First-principles data

Calculations on BiRhRuO6 (P21/c) with r²SCAN+rVV10 yield a magnetic moment of 0.0 μB per atom.